Calculations on the surface reaction BHN(C(CH₃)(NCH(CH₃)₂))(CH(CH₃)₂)(ads) → BN(C(CH₃)(NCH(CH₃)₂))(CH(CH₃)₂)(ads) + H(ads) on Co(0001) with rev-vdW-DF2 (remark: not checked against measurements) yield a reaction energy for separately adsorbed reactants and products of -0.32 eV. Calculations on the reaction Ir(EtCp)(CO)2* → Ir(CO)2* + (EtCp)* on Ir(111) with optB88-vdW//rev-vdW-DF2 (remark: this method puts whole depositions too far uphill) yield a reaction energy for separately adsorbed reactants and products of -0.21 eV. With RPBE//rev-vdW-DF2, we obtain for the surface reaction Al(CH₃CH(CH₂)CH₃)Br(ads) → Al(CH₃CH(CH₂)CH₃)(ads) + Br(ads) on Al₃Ta(110) with Al termination (remark: this method puts whole depositions too far uphill) a reaction energy for separately adsorbed reactants and products of 0.30 eV. With rev-vdW-DF2, we obtain for CHNH* → HCN* + H* on Ru/Si-terminated RuSi(110) with the CsCl structure (remark: not checked against measurements) a reaction energy for separately adsorbed reactants and products of 0.60 eV. Calculations on C₂H₂* dissociation to 2 CH* on the Al/Rh termination of RhAl(110) with rev-vdW-DF2 (remark: not checked against measurements) yield a reaction energy for separately adsorbed reactants and products of 1.41 eV. With rev-vdW-DF2, we obtain for dissociation of adsorbed CHCHNH into CHCHN* and H* on Si-terminated NiSi₂(111) (remark: not checked against measurements) a reaction energy for separately adsorbed reactants and products of 0.59 eV. Calculations on Ir(CH₂CHCH₂)₃* → Ir(CH₂CHCH₂)₂* + CH₂CHCH₂* over the Si-terminated (011) facet of IrSi (b < a < c) with optB88-vdW//rev-vdW-DF2 (remark: this method puts whole depositions too far uphill) yield a reaction energy for separately adsorbed reactants and products of -1.50 eV. With HSE06-D3(BJ)//r²SCAN+rVV10, we obtain for the etch step (*N)2(*NH)Si(OH) + HF(g) + HF(g) → (*N)2(*NH)SiF + HF(g) + H2O(g) (HF replacing OH, with a second HF as the proton's relay) on β-Si₃N₄(0001) with a mixed termination of 6.0 OH nm⁻² and 6.0 NH nm⁻² (1.50 nm² cell) (remark: not checked against measurements; the surface is metastable, as it has a lower form) an energy of the separated products relative to the separated reactants of -0.27 eV. Calculations on the reaction La-O + HF → La-F + H-O of one molecule with one La-O bond in amorphous phase of LaAlO₃ (at one 2.22 Å bond picked for a low product, with the attacked La bonded to 6 O, and the leaving O to 3 La at angles of 118° and 127° to the bond) with r²SCAN on r²SCAN+rVV10 geometries (remark: the same calculation in r2SCAN+rVV10 missed its lab check on reaction energies; a learned potential made the glass; other bonds change too; the search is unsure in glasses with a metal; the molecule falls apart with no barrier; the attacked bond doesn't fully break) yield a ΔE_rxn (vs. free molecule + empty glass, negative = favourable) of -2.44 eV. Calculations on the reaction Al(hfac)I2* → AlI2* + hfac* on Al-terminated θ-CuAl2(001) (hfac: hexafluoroacetylacetonate) with RPBE//rev-vdW-DF2 (remark: this method puts whole depositions too far uphill; an adsorbate has partly split; the surface itself rearranges) yield a reaction energy for separately adsorbed reactants and products of -0.18 eV. With rev-vdW-DF2//r²SCAN+rVV10, we obtain for the reaction Cu(acac)2 → Cu(acac)* + acac* (dissociative adsorption) on clean (110) surface of Mo (1.12 nm² cell) (remark: not checked against measurements) a reaction energy ΔE, separated reactants → product of -5.73 eV. With r²SCAN+rVV10, we obtain for the reaction [C2H5O]* + Ru(EtCp)2 → EtCp* + [C2H5O]Ru(EtCp) (Ru(EtCp)2 = bis(ethylcyclopentadienyl)ruthenium) at a full inhibitor layer of ethanol (bound by EtOH + OH* → C2H5O* + H2O; 4.1 per nm²) on a-TiO₂ slab with 4.1 surface OH per nm² (1.46 nm² cell) (remark: not checked against measurements; one patch of a glass that a learned potential made) an energy of the separated products relative to the separated reactants of 2.57 eV.